First-principles data

- gallium mononitride (GaN), B incorporated on the Ga sublattice next to As incorporated on the N sublattice (B_Ga–As_N), charge +1, Cs symmetry, local vibrational mode: the highest of 7: r²SCAN isotopic shift Δν in the harmonic approximation (¹⁰B relative to ¹¹B at the B atom of the defect) 23.1 1/cm, harmonic wavenumber shift Δν for ¹⁵N-for-¹⁴N substitution at one nitrogen atom 1.57 Å from the defect's boron -4.4 1/cm